Within r²SCAN molecular dynamics, one impact of a neutral 15 eV Ar atom on initially bare Si(100), with buckled dimers (p(2×2)), after adding 10.2 Cl per nm² (incident along the normal, aimed at a point 0.1 Å from the highest atom, which is Cl, on a line that passes 0.10 Å from Cl 1.0 Å above the top and 1.68 Å from Si at the top, slab at 0 K, depths below the host's highest atom, negative above it) (remark: one trajectory, not a mean) is found to have a projectile depth d(t = 107.2 fs) of -2.39 Å, a projectile depth d(t = 149.2 fs) of -2.44 Å, a projectile depth d(t = 233.2 fs) of -2.56 Å, a projectile depth d(t = 359.2 fs) of -2.72 Å, a projectile depth d(t = 485.2 fs) of -2.87 Å and a projectile depth d(t = 569.2 fs) of -2.98 Å.
interstitially incorporated C close to where the Al2O3 film meets the 4H-SiC(0001) substrate (depth 0.5 Å in the amorphous Al2O3 from interface 2 with the C-face (000-1) 4H-SiC, bonds to 1 C and 3 Si when charged +2, to 2 Al, 1 C and 1 Si when charged -4) was studied in HSE06 (remark: one site in one model; includes a wider rearrangement of the stack; involves a charge that breaks a bond of the interface's own; not converged with the cell's size; this method missed its lab check), where its U_eff = E(q+1) + E(q−1) − 2E(q) at q = -1 equals -1.13 eV and its U_eff = E(q+1) + E(q−1) − 2E(q) at q = -2 equals 1.94 eV.
an O vacancy in a stack of monoclinic HfO2(001) between Ti3AlC(001) electrodes (9.3 Å from the electrode's outer plane at interface 2, in the monoclinic HfO2, at a site bonded to 4 Hf, 7.5×10¹³ per cm²) was studied in r2SCAN (remark: one site in one model), where its defect charge state q at the Fermi level of the electrode equals 0.00 e, its defect-to-electrode electron transfer (Bader charge analysis) equals 0.00 and its shortest distance across the vacancy, Hf-Hf equals 3.40 Å.
Within B2GP-PLYP-D3(BJ)//ωB97X-D3(BJ), gaseous TiCl3(hmds) (name: (bis(trimethylsilyl)amido)trichlorotitanium) (remark: not checked against measurements) is found to have a VIE of 9.55 eV, an adiabatic ionization potential of 8.95 eV, an E(neutral) − E(anion) with both at the neutral equilibrium geometry of 1.41 eV, an adiabatic electron affinity of 2.15 eV and a vertical detachment energy (VDE) of the anion of 2.65 eV.
the aqueous reaction H14F2Si10 (SMILES F[Si]1(F)[SiH]2[SiH2][SiH]3[SiH2][SiH]([SiH2]2)[SiH2][SiH]1[SiH2]3) + S(O)2(OH)(OOH) → H14F2OSi10 (SMILES F[Si]1(F)O[SiH]2[SiH2][SiH]3[SiH2][SiH]([SiH2]2)[SiH2][SiH]1[SiH2]3) + H2SO4 (1 M undissociated species in pure water, implicit solvent only) was studied in ωB97M-V/SMD//B3LYP-D4 (remark: checked against only a few measurements), where its ΔG_rxn at 25 °C equals -541.2 kJ/mol and its electronic energy of reaction equals -547.1 kJ/mol.
Within RPBE//r²SCAN+rVV10, the reaction 1/2 F2(g) → F(surface) on initially bare Au(111), after adsorbing 10.3 F per nm² (0.87 nm² cell) (remark: r2SCAN+rVV10 missed its lab check; a rebuilt layer, which a real surface needn't reach) is found to have an average ΔE of reaction over the coverage range from zero to the present coverage of -1.33 eV and an average ΔE of reaction over the coverage range from 6.9 per nm² to the present coverage of -1.25 eV.
Within CCSD(T)//ωB97X-D3(BJ), e + AlF3(THF) → AlF2(THF)⁻ + F (gas-phase dissociative attachment, anion as a weakly bound complex of fragments) (thf: tetrahydrofuran) (remark: not checked against measurements) is found to have a thermochemical reaction threshold ΔE(0 K) of 6.01 eV.
Within HSE06 ΔSCF on r²SCAN geometries, an O atom (of a hydroxyl; neighbours Zn at 2.02 Å (which has 4 O), In at 2.12 Å (5 O), In at 2.37 Å (6 O); H at 0.972 Å; 0.97 Å from the defect) at two interstitial H from a split H2 (charge 0; as one H on metal and a hydroxyl; the metals nearest to either H are Zn at 1.7 Å, Zn at 1.8 Å, In at 2.7 Å, Zn at 2.7 Å and Zn at 2.7 Å) in amorphous In-Ga-Zn oxide (In:Ga:Zn = 5:1:6) (remark: a learned potential made the glass) is found to have a core-electron binding energy shift ΔCEBE of O 1s from the O mean in the defect-free film of 2.01 eV.
An O atom (in C3H7O; bonded to C, and to Hf of the surface) of the adsorbed product of the step Ti(OiPr)4 → Ti(OiPr)3* + OiPr* on clean monoclinic HfO2(-111) surface (surface coverage 0.76 nm⁻²) was studied in r²SCAN ΔSCF on r²SCAN+rVV10 geometries (remark: its lab check passed, but had no case like this; the product may have lower forms), where its O 1s core ionization energy (relative to the vacuum level of the surface with no adsorbate, calibrated using one experimental peak) equals 535.37 eV, its oxygen 1s core-electron binding energy shift (ΔCEBE) from the same level in the substrate equals -0.12 eV, its O 1s initial-state shift vs. the substrate line equals -0.71 eV and its relaxation contribution to the O 1s chemical shift with respect to the substrate peak equals 0.59 eV.
Within RPBE//rev-vdW-DF2, H2O* + O* → 2 OH* over the (10-15) face of Ru at an initial O coverage of 8.9 nm⁻² (1.35 nm² of surface per periodic cell) (remark: the layer rearranges into a higher form than its reference, and a lower one may exist; the search may have missed a lower arrangement of the layer) is found to have a ΔE‡ from the separately adsorbed reactants of 0.47 eV, a reverse activation barrier from the separately adsorbed products of 0.68 eV and a TS energy shift, covered minus clean surface, gas-referenced of 1.19 eV.
Within HSE06 on r²SCAN geometries, I-doped wurtzite CdS (P6₃mc) with I on 2.78% of the S sites (5.5×10²⁰ cm⁻³) (periodic dopant array, charge state q = 0, cell fixed to the undoped r2SCAN+rVV10 lattice, no SOC) (remark: not checked against measurements) is found to have a ΔE_VBM (doped minus undoped, host cores aligned) of -0.021 eV, a Bloch spectral weight of the VB edge of 96 %, an I character of the VBM of 0.9 %, a doping-induced conduction band edge shift (aligned at the host cores) of -0.076 eV, a retained spectral weight at the conduction band minimum (CBM) of 99 % and an I character at the bottom of the conduction band of 0.8 %.
Ta on Sn's site next to a vacancy of Sn in rutile SnO2 in P42/mnm (charge -2, spin 1/2, about C1 symmetry, nucleus: Sn with 6 O at 2.06 to 2.08 Å, 3.57 Å from the atom with the most spin) was studied in r²SCAN on HSE06 geometries (remark: the isotropic part lacks core polarization), where its ¹¹⁹Sn isotropic hyperfine parameter equals 34.4 MHz and its axial component b of the tin-119 hyperfine tensor (A∥ = A_iso + 2b) equals -0.99 MHz.
Within DD-RSH-CAM, Bi at the Ga position in luzonite Ga0.75Al0.25As in P-43m (atomically ordered alloy) is found to have an emission FWHM at 300 K for electron capture in charge state +1 of 0.20 eV.
Interstitial Rh in beta-Si3N4 (charge +2, spin 1/2, about Ci symmetry, nucleus: N with 3 Si at 1.78 to 1.80 Å and 1 Rh at 2.29 Å, 2.29 Å from the atom with the most spin, mean of 2 alike, the higher in isotropic coupling's size of 2 such) was studied in DD-PBE0 on HSE06 geometries, where its isotropic part of the nitrogen-14 hyperfine tensor equals 3.30 MHz, its nitrogen-14 anisotropic hyperfine parameter (A∥ − a)/2 equals 0.52 MHz, its ¹⁴N quadrupole coupling constant e²qQ/h equals 0.66 MHz and its spin density integrated over the atom's Voronoi cell equals 0.003 electrons.
Within TASK, a Si vacancy near the interface of SiO2 on Si(001) (model 3) (3.4 Å into the Si from interface 1, at a site bonded to 4 Si) (remark: one site in one model; a nearby site is lower; a lower state of another sort isn't counted; includes a wider rearrangement of the stack; the same calculation in HSE06 missed its lab check) is found to have a defect level (0/-1) above EV of silicon of 0.70 eV.
a single H-for-Ti substitution in the uppermost atomic plane of Ti(0001) (H at the side of the vacancy, vacancy formation included) was studied in RPBE on rescaled rev-vdW-DF2 geometries (remark: the same calculation in rev-vdW-DF2 missed its lab check on pure metals; magnetic, but relaxed without spin; metastable, as the impurity lies lower away from the site), where its E_subst(H_Ti) relative to ½ H2(g) and Ti(s) equals 0.15 eV and its E_segr from a like site at 4.5 Å depth to this site (negative if exothermic) equals -1.32 eV.
Within ωB97M-V//ωB97X-D3(BJ), the gas-phase dissociation ScH(tBu)2⁺ → Sc(tBu)2⁺ (rearranged) + H (remark: not checked against measurements) is found to have an energy of dissociation at 0 K of 1.39 eV.
Ge at the Cd position in zinc-blende CdTe in F-43m (total spin moment of 0 μB in the +2 charge state and 1 μB in the +1 charge state) was studied in HISS, where its ΔQ in the one-dimensional configuration coordinate diagram (+2/+1) equals 4.17 amu^½ Å and its largest shift in atomic position between the relaxed +2 and +1 charge states equals 0.15 Å.
An O atom (bonded to 2 In and 1 Ga; 2.58 Å from the defect) at interstitial H (charge -1; as H on metal; nearest metals Ga at 1.6 Å, Ga at 1.8 Å, Ga at 2.8 Å, In at 3.0 Å and Ga at 3.2 Å) in In-Ga-Zn oxide (amorphous, 1:2:1 metal atomic ratio) was studied in r2SCAN (remark: not checked against measurements; a learned potential made the glass; usually not the lowest form at this charge; without the cell's charged background, about 0.2 eV higher per unit of positive charge; with the core hole its sign may differ), where its initial-state O 1s binding energy relative to the average for oxygen in the defect-free film equals -0.61 eV and its initial-state O 1s core-level binding energy shift relative to the same atom in the defect-free structure equals -0.39 eV.
An O atom (bonded to 2 In and 1 Ga; 3.94 Å from the defect) at an O vacancy holding two H (charge 0; as two H on metals; the missing O was bonded to 1 In, 1 Ga and 1 Zn; nearest metals Zn at 2.1 Å, Ga at 2.2 Å, In at 2.6 Å, Ga at 2.8 Å and Zn at 3.1 Å) in In-Ga-Zn oxide (amorphous, 1:4:1 metal atomic ratio) was studied in HSE06 on r²SCAN geometries (remark: such values missed their lab check; a learned potential made the glass), where its C_Q (e²qQ/h) of ¹⁷O equals 5.82 MHz.
Within optB88-vdW//rev-vdW-DF2, the reaction Co(acac)2* → Co(CH3C(O)CHC(CH2)O)(acac)* + H* on Si-terminated CoSi2(111) precovered with 16.1 Si per nm² (1.49 nm² cell, acac: acetylacetonate) (remark: the same calculation in rev-vdW-DF2 missed its lab check on clean surfaces' barriers) is found to have a transition-state energy relative to the adsorbed reactant of 1.02 eV, a transition-state energy relative to the gas-phase reactant of -1.15 eV and a TS energy shift, covered minus clean surface, gas-referenced of 0.43 eV.
Within HISS, an O vacancy with 2 N in place of 2 O beside it near the interface of amorphous SiO2 on amorphous InGaZnO4 (3.3 Å into the amorphous InGaZnO4 from interface 1) (remark: one site in one model; a metastable level in HSE06; the glass itself may hold the carrier; includes a wider rearrangement of the stack; the same calculation in HSE06 missed its lab check) is found to have a thermodynamic transition level ε(+3/+2) relative to the valence band maximum of amorphous InGaZnO4 of 3.46 eV and a thermodynamic transition level ε(+2/+1) relative to the valence band maximum of amorphous InGaZnO4 of 2.63 eV.
Within r²SCAN on HSE06 geometries, Co on La's site in hexagonal La2O3 in P-3m1 (charge +3, spin 5/2, about Cs symmetry, nucleus: O with 1 Co at 1.79 Å and 3 La at 2.65 to 3.21 Å, 1.79 Å from the atom with the most spin) (remark: a lower, rearranged state exists; in a test radical the isotropic part was over 25% off the all-electron value) is found to have an isotropic ¹⁷O hyperfine constant A_iso of -17.2 MHz and a ¹⁷O dipolar hyperfine coupling T (A∥ = a_iso + 2T) of 2.23 MHz.
hydrolysis of the Si–Ge bond in the SiGe cluster model Si(GeH3)(OH)2-GeH3 by H2O in aqueous solution (associative mechanism, in pure water, 2 extra water molecules treated explicitly) was studied in ωB97M-V/C-PCM//B3LYP-D4 (remark: this method missed its lab check; ωB97M-V's barriers for Ge and SiGe are far above those from measured etch rates), where its Δ‡G at 25 °C (greatest increase from the reactants or any preceding local minimum) equals 84.6 kJ/mol and its log10 k (Eyring, per bond, k in s⁻¹, 25 °C, pure water) equals -2.0.
Ir(CH2CHCH2)3* + O* → Ir(CH2CHCH2)2(CH2CHCH)* + OH* on Ir(211) predosed to 7.7 O per nm² (1.82 nm² of surface per periodic cell) was studied in RPBE//rev-vdW-DF2 (remark: a lower path, on which other bonds change too, may exist), where its ΔE‡ from the separately adsorbed reactants equals 3.12 eV.
Within r²SCAN+rVV10, a gain peak (mostly the rock of CH3 bonded to N) in the infrared difference spectrum (after less before, reacting groups only, field normal to the surface, 20 cm-1 line width) of the step O-H* + Mo(NMe2)4 → O-Mo(NMe2)3* + HNMe2 on SiO2(101) (α-cristobalite, 4.9 single silanols/nm²) (cell covering 1.6 square nanometres) (remark: not checked against measurements; the product may have lower forms) is found to have an IR intensity gain per cell, expressed as a single line of equal peak height of 2.3 km/mol.
Within r²SCAN+rVV10, a ferroelectric Pca2_1 Hf0.5Zr0.5O2(001) film sandwiched between W(110) electrodes under short-circuit conditions (8 cation planes thick, ordered alloy, bcc W strained to fit the film, abrupt single-domain model, polarization counted from cubic fluorite, with Zr in place of all the outermost cations at its top interface, polarized toward the top interface, planes counted from the interface that the polarization points away from) (remark: not checked against measurements) is found to have a polar cation–anion offset (out of plane, cation plane no. 2) of 0.29 Å, a polar cation–anion offset (out of plane, cation plane no. 3) of 0.31 Å, a polar cation–anion offset (out of plane, cation plane no. 4) of 0.31 Å, a polar cation–anion offset (out of plane, cation plane no. 5) of 0.31 Å, a polar cation–anion offset (out of plane, cation plane no. 6) of 0.32 Å and a polar cation–anion offset (out of plane, cation plane no. 7) of 0.32 Å.
Within HSE06 on r²SCAN geometries, an In atom (with a share of the trapped electrons; neighbours O at 2.07, 2.12, 2.21 and 2.25 Å; nearest metal Zn at 2.87 Å; 2.32 Å from the defect) at an O vacancy holding one H (charge -1; as H on metal; the missing O was bonded to 3 In and 1 Zn; nearest metals In at 2.2 Å, In at 2.2 Å, Zn at 2.3 Å, In at 2.3 Å and In at 3.1 Å) in indium zinc oxide (amorphous, 1 In per 2 Zn) (remark: such values missed their lab check, which had only other elements; a learned potential made the glass; it may ionize in a larger cell; metals trap two of the electrons, and in HSE06 such forms are almost never as stable as charge +1) is found to have a nuclear quadrupole interaction constant C_Q(¹¹⁵In) of -216 MHz and an EFG tensor asymmetry of 0.67.
Within r²SCAN on r²SCAN+rVV10 geometries, a C atom (in C2H6Al; bonded to 3 H and Al; one of 2 alike) of the adsorbed product of the step Ge-H* + AlMe3 → Ge-AlMe2* + CH4 on dimerized Ge(100) (2×1) with a monolayer of H, one on each dimer atom (surface coverage 0.78 nm⁻²) (remark: the product may have lower forms) is found to have a ground-state Bader charge of C of -0.66 e, an atoms-in-molecules (AIM) charge on C with the core vacancy present and its charge counted of -1.38 e and a number of electrons gained by the adsorbate on core-hole formation from Bader analysis, which overestimates the charge transfer of 0.25.
Within r²SCAN on HSE06 geometries, Fe at the Ga position neighboring Be at the Ga position in wurtzite GaN in P6_3mc (charge 0, spin 3, about C1 symmetry, nucleus: Be with 3 N at 1.71 to 1.72 Å, part of the defect, 3.16 Å from the atom with the most spin) (remark: a state with opposed spins is lower; not HSE06's ground state) is found to have a ⁹Be Fermi contact parameter of -0.31 MHz, an axial component b of the beryllium-9 hyperfine tensor (A∥ = A_iso + 2b) of -0.26 MHz, an e²qQ/h (⁹Be) of 2.00 MHz and a spin density integrated over the atom's Voronoi cell of 0.018 electrons.
Within RPBE on rescaled rev-vdW-DF2 geometries, In in place of one Ni atom in the top plane of the ferromagnetic Ni(100) surface (remark: the same calculation in rev-vdW-DF2 missed its lab check on pure metals) is found to have an In-for-Ni substitutional energy with μ(In) = E(InH3, gas) − (3/2)E(H2, gas) and μ(Ni) = E(FM bulk Ni) per atom of -2.94 eV and an E_segr from a like site at 5.2 Å depth to this site (negative if exothermic) of -1.55 eV.
Within r2SCAN, Sc at the Hf position in hafnon (HfSiO4) (charge -1, atom: O with 1 Si at 1.61 Å, 1 Sc at 2.13 Å and 1 Hf at 2.21 Å, 2.1 Å from the defect) is found to have a ground-state Bader charge of O of -1.49 e and a Δq_Bader(O) relative to the pristine bulk of -0.01 e.